DFT results

- reaction chd* → cyclo[CH2CHCHCHCHCH]* + H* on Ru(0001) precovered with 1.3 PhEt per nm², 1.59 nm² cell, PhEt: ethylbenzene, chd: 1,3-cyclohexadiene: optB88-vdW//rev-vdW-DF2 (remark: the same calculation in rev-vdW-DF2 missed its lab check on clean surfaces' barriers) barrier height from the adsorbed reactant to the transition state 0.09 eV
- SiI2OC(CH3)(CHC(CH3)(O))(ads) → acac(ads) + SiI2(ads) on CoSi2(110) (Co/Si-terminated), acac: acetylacetonate: rev-vdW-DF2 (remark: this method missed its lab check) barrier height from the adsorbed reactant to the transition state 0.41 eV
- reaction AlCpCl* → AlCl* + (Cp)* on Al/Ru-terminated RuAl(110): RPBE//rev-vdW-DF2 (remark: an adsorbate's ring lies on the surface, and has nearly left its metal) barrier height from the adsorbed reactant to the transition state 0.13 eV
- N2H4* → NH2NH* + H* on Cp-precovered Rh(111) (1.3 Cp/nm²), slab cell with a surface area of 1.57 nm²: r2SCAN+rVV10//rev-vdW-DF2 (remark: the same calculation in rev-vdW-DF2 missed its lab check on clean surfaces' barriers; the slab's lower magnetic state isn't used) barrier height from the adsorbed reactant to the transition state 0.77 eV, activation energy of the reverse reaction from the separately adsorbed products 1.32 eV
- elementary step CF3C(O)O* + * → CF3CO* + O* on Ir(100): RPBE//rev-vdW-DF2 barrier height from the adsorbed reactant to the transition state 0.96 eV
- dmap elimination, SiI3OCH(CH2N(CH3)2)(CH3)* → dmap* + SiI3*, on Ni/Si-terminated NiSi(010) (b < a < c axis convention), dmap: 1-dimethylamino-2-propoxide: optB88-vdW//rev-vdW-DF2 (remark: the same calculation in rev-vdW-DF2 missed its lab check; the surface itself rearranges; the path may rise further; it probably has a faster way to split; only an estimate, as no saddle converged) barrier height from the adsorbed reactant to the transition state 0.16 eV